Calculated properties

According to DFT-LDA, FeO (space group I-4m2) has a magnetic moment of 0.00 Bohr magnetons per atom. According to optB88-vdW, ZrMoP$_2$ (space group Imm2) (uniaxial strain ε = +1.5% along [001]) has a volume per atom of 16.8 Å³ per atom. At the GGA-PBEsol level, B20 CoSi (space group P2$_1$3) (-4.5% isotropic strain within the (001) plane) shows an elastic strain energy of 66.78 meV atom⁻¹ and an average in-plane normal stress (+ tensile, − compressive) of -23.77 GPa. According to rVV10, GeSb$_2$S$_4$ (space group R3m) (pressurized to 1.5 GPa) has a volume per atom of 23.4 Å³ per atom. According to PBE0, KNaFeF4 (space group I4mm) has a largest atomic spin magnetic moment of 3.390 Bohr magnetons. According to GGA-PBEsol, an isolated sheet of WSSe (in-plane uniaxial ε = +1%, ⊥ shortest lattice translation) has a hole effective mass (harmonic mean over directions) of 0.421 mₑ, an elastic strain energy of 1.153 meV atom⁻¹ and an in-plane uniaxial stress (+ tensile, − compressive) of 1.301 N/m. According to PBE0@PBE, Pb$_2$SnHfO$_6$ (space group P4/mmm) has a calculated lowest direct bandgap of 4.317 eV. According to HSE, La$_2$ScAlO$_6$ (space group R$\bar{3}$) has a calculated lowest direct bandgap of 6.192 eV. At the PBE+U level, Gd$_2$Mn$_{12}$As$_7$ (space group P$\bar{6}$) shows a largest atomic spin magnetic moment of 6.970 Bohr magnetons. At the SevenNet-l3i5 (machine-learned potential) level, MnSi$_2$ (space group Fm$\bar{3}$m) shows a volume per atom of 14.0 Å³ per atom. According to MS2, ordered PdGe$_{0.5}$Si$_{0.5}$ (space group Pmn2$_1$) (remark: doubtful: it includes the strain energy of another functional's geometry) has a ΔH$_f$ of -0.49 eV/atom. According to GGA-PBEsol, SnGe$_2$SiO$_8$ (space group Pmmm) has an energy relative to the Imm2 ordering of 9.270 meV atom⁻¹. At the r²SCAN level, MoP$_2$ (space group Cmc2$_1$) shows a volume per atom of 14.8 Å³ per atom. According to rVV10, WZrSe$_4$ (space group P3m1) (in the unit cell of WPtSe$_4$) has a density of states N(E) averaged over approximately E$_F$ ± 0.2 eV of 0.370 states/eV per atom. At the SevenNet-l3i5 (machine-learned potential) level, AuCuSnBi (space group P3m1) (-2% isotropic strain within the (11$\bar{2}$0) plane) shows a volume per atom of 22.6 Å³ per atom. At the GGA-PBEsol level, ScCu2InO4 (space group C2/m) shows an electron effective mass of 0.51 mₑ.